Computed values

Q: What does r2SCAN give for Rb$_{2}$NaAl$_{3}$F$_{12}$ (R-3m, rhombohedral)?
A: The distance to the convex hull is 7 meV per atom, the cohesive energy (E$_{coh}$) is 4.97 eV per atom and the theoretical density is 3.35 g/cc.

Q: What does r2SCAN give for Pd$_{2}$AuBi$_{2}$ (C2/m, monoclinic)?
A: The hyperbolic spectral bandwidth Δ(ħω) is 0.00 eV and the mean imaginary part of the interband dielectric function from 800 to 2500 nm is 46.

Task: estimate the r²SCAN+U+rVV10 result for NaFeAuI$_{5}$ (C2/c, monoclinic).
Answer: net magnetization 0.00 μB/atom

Q: What does r2SCAN give for Zr$_{4}$FePd (P4/mcc, tetragonal)?
A: The n(Zr 4d) per atom summed over filled states is 3.1, the mean energy of the filled zirconium 4d states measured from the Fermi level is -1.46 eV, the n(Fe 3d) per atom summed over filled states is 6.8, the mean energy of the filled iron 3d states measured from the Fermi level is -2.27 eV, the n(Pd 4d) per atom summed over filled states is 9.2 and the mean energy of the filled palladium 4d states measured from the Fermi level is -3.89 eV.

Task: estimate the r2SCAN result for NaNbO$_{3}$ (Pnma, orthorhombic).
Answer: heat of formation -2.73 eV per atom
When NaNbO3 (Pbcm) is measured, the formation enthalpy is -1315.9 kJ/mol, or -2.7277 eV/atom (298 K).

Q: What does r2SCAN give for La$_{5}$Sn (Cmmm, orthorhombic)?
A: The La 5d partial density of states at the Fermi level per eV per La atom is 1.16, the La 4f partial density of states at the Fermi level per eV per La atom is 0.13, the Sn 5s partial density of states at the Fermi level per eV per Sn atom is 0.027 and the Sn 5p partial density of states at the Fermi level per eV per Sn atom is 0.29.

Q: What does r2SCAN give for LaZrPt (P4/nmm, tetragonal)?
A: The unscreened plasma frequency is 4.15 eV, the √⟨v_F²⟩ is 4.68 ×10⁵ m/s, the ρλ is 13.8 ×10⁻¹⁶ Ω m², the minimum plasma frequency is 4.06 eV, the ω$_{p}$,max is 4.33 eV and the product of resistivity and electron mean free path along the most favourable axis is 12.8 ×10⁻¹⁶ Ω m².

Q: What does r2SCAN give for ZrTiNi2Sn2 (Pm)?
A: The electron effective mass m$_{n}$* (density of states) is 1.9 mₑ, the CB effective density of states at 300 K is 6.4e+19 cm⁻³, the energy of the next conduction band above the lowest one is 0.00 eV, the m$_{h}$* is 1.1 mₑ, the hole DOS mass m$_{dh}$ is 3.7 mₑ and the N$_{V}$ (300 K) is 1.8e+20 cm⁻³.

Task: estimate the r2SCAN result for Cu$_{2}$Au$_{4}$AlSn (R-3m, rhombohedral).
Answer: spectral reflectance R(λ) at 450 nm 64 %, spectral reflectance R(λ) at 550 nm 66 %, spectral reflectance R(λ) at 633 nm 69 % and spectral reflectance R(λ) at 650 nm 70 %

Task: estimate the r2SCAN result for Y$_{2}$Mg$_{2}$Ru (I4/mmm, tetragonal).
Answer: C$_{11}$ 127 GPa, C$_{12}$ 26.7 GPa, C$_{13}$ 41.5 GPa, C$_{33}$ 55.5 GPa, C$_{44}$ 41.1 GPa and C$_{66}$ 25.1 GPa

Q: What does r2SCAN give for RhPdCu$_{6}$ (P4/mmm, tetragonal)?
A: The bare intraband plasma frequency ħω_p is 5.45 eV, the −Re(ε)/Im(ε) at a wavelength of 633 nm is 0.47, the total solar absorptance of an opaque surface is 33 %, the VLT (10 nm film) is 26 %, the hyperbolic spectral bandwidth Δ(ħω) is 0.00 eV and the mean imaginary part of the interband dielectric function from 800 to 2500 nm is 31.

Task: estimate the r²SCAN+rVV10 result for SrGeSe$_{2}$ (Pmn2$_{1}$, orthorhombic).
Answer: electron effective mass m* 0.48 mₑ

Task: estimate the HSE06 result for MnSO$_{3}$·3H$_{2}$O (P2$_{1}$2$_{1}$2$_{1}$, orthorhombic).
Answer: calculated E$_{g}$ (direct) 6.07 eV

Task: estimate the r2SCAN result for Ta$_{2}$Ni$_{9}$Zn (P4/mmm, tetragonal).
Answer: mean Bader effective charge Q$_{B}$ of Ta 1.36 e, mean Bader effective charge Q$_{B}$ of Ni -0.34 e and mean Bader effective charge Q$_{B}$ of Zn 0.31 e

Task: estimate the r²SCAN+rVV10 shifted to the HSE06 gap result for Rb2TaTe3 (P-1).
Answer: refractive index n (λ → ∞) 2.33, optical permittivity ε$_{opt}$ 5.45, index of refraction at 589 nm 2.54, Δn (long-wavelength limit) 0.185, birefringence Δn at 589 nm 0.351 and direct optical absorption onset E$_{onset}$ at 1 μm⁻¹ 1.84 eV

Q: What does r2SCAN give for SrNbO$_{2}$N (P4mm, tetragonal)?
A: The heat of formation is -2.53 eV per atom.

Q: What does r²SCAN shifted to the HSE06 gap give for CaMn$_{2}$AsN (Cmcm, orthorhombic)?
A: The refractive index n$_{a}$ at 589 nm is 4.17, the index of refraction along b at a wavelength of 589 nm is 4.21 and the c-axis refractive index at 589 nm is 4.09.

Task: estimate the r²SCAN shifted to the HSE06 gap result for TlY2PuO8 (Cmmm).
Answer: refractive index n$_{a}$ at 589 nm 2.40, index of refraction along b at a wavelength of 589 nm 2.22 and c-axis refractive index at 589 nm 2.37

Task: estimate the r²SCAN shifted to the HSE06 gap result for K$_{3}$CdPu$_{2}$O$_{9}$ (P-3m1, trigonal).
Answer: refractive index n (λ → ∞) 2.22, optical permittivity ε$_{opt}$ 4.92, index of refraction at 589 nm 2.37, Δn (long-wavelength limit) 0.031, birefringence Δn at 589 nm 0.039 and direct optical absorption onset E$_{onset}$ at 1 μm⁻¹ 2.49 eV

Q: What does r2SCAN give for CsPa$_{2}$O$_{6}$ (Fd-3m, cubic)?
A: The Pa 6d partial density of states at the Fermi level per eV per Pa atom is 0.015, the Pa 5f partial density of states at the Fermi level per eV per Pa atom is 0.22 and the O 2p partial density of states at the Fermi level per eV per O atom is 0.72.

Q: What does r2SCAN give for Ni$_{12}$GeSb$_{3}$ (P4/mmm, tetragonal)?
A: The heat of formation is -0.12 eV per atom.

Q: What does r²SCAN+U give for Li$_{4}$Ni$_{3}$Sn$_{3}$Nb$_{2}$O$_{16}$ (Cm, monoclinic)?
A: The closest Li–O contact distance is 1.78 angstrom, the closest Nb–O contact distance is 1.84 angstrom, the closest Ni–O contact distance is 1.98 angstrom and the closest Sn–O contact distance is 1.98 angstrom.

Q: What does r2SCAN give for K$_{2}$MgZrMo$_{4}$O$_{16}$ (C2/m, monoclinic)?
A: The r²SCAN bandgap excluding SOC is 3.59 eV.

Q: What does r²SCAN+rVV10 give for C$_{16}$H$_{18}$CdN$_{12}$O$_{2}$S$_{2}$ (P-1, triclinic)?
A: The mean Bader effective charge Q$_{B}$ of Cd is 1.39 e, the mean Bader effective charge Q$_{B}$ of C is 0.59 e, the mean Bader effective charge Q$_{B}$ of O is -1.21 e, the mean Bader effective charge Q$_{B}$ of N is -1.17 e, the mean Bader effective charge Q$_{B}$ of H is 0.30 e and the mean Bader effective charge Q$_{B}$ of S is 0.13 e.